Simulation summary

revPBE predicts that a neutral scandium-site vacancy (site 2 of 3) in scandium aluminum nitride (Sc5AlN6) (No. 10) (24-atom supercell) (remark: doubtful) has a net spin magnetization integrated over the cell of 1.004 μB.

DFT-PBEsol predicts that a cadmium substitutional on indium in ordered In0.25Al0.75As0.25Sb0.75 (No. 160) (1 out of 4) (remark: doubtful: the moment doesn't fit the electron count, so bands are partly filled on this k-mesh) has a net spin magnetization integrated over the cell of 0.550 μB and a largest atomic spin magnetic moment of 0.057 μB.

DFT-PBEsol gives a neutral phosphorus-site vacancy (site 2 of 2) in ordered InP0.75Sb0.25 (No. 121) (32-atom supercell) (remark: doubtful) a net spin magnetization integrated over the cell of 0.323 μB and a largest atomic spin magnetic moment of 0.021 μB.

DFT (LDA) predicts that neutral antisite aluminum on the antimony sublattice in Al3As2Sb (No. 119) (30-atom supercell) has a net spin magnetization integrated over the cell of 1.993 μB and a largest atomic spin magnetic moment of 0.603 μB.

DFT-PBEsol predicts that a neutral Ge vacancy in beta-Ge3N4 (P63/m) (28-atom cell) has a net spin magnetization integrated over the cell of 4 μB and a largest atomic spin magnetic moment of 0.349 μB.

DFT (r2SCAN) predicts that a bismuth substitutional on tellurium in cubic cadmium(II) telluride (1 out of 16) (remark: doubtful) has a net spin magnetization integrated over the cell of 1 μB and a largest atomic spin magnetic moment of 0.185 μB.

DFT-PBEsol gives N substituting for O (4-fold site) in Sr2ZrTiO6 (I4/m) (16.7% N) a net spin magnetization integrated over the cell of 1 μB and a largest atomic spin magnetic moment of 0.491 μB.

PBE0 predicts that Sn substituting for As in Ga2AlP2As (P3m1) (1 in 4) (remark: doubtful) has a net spin magnetization integrated over the cell of 0.000 μB and a largest atomic spin magnetic moment of 0.000 μB.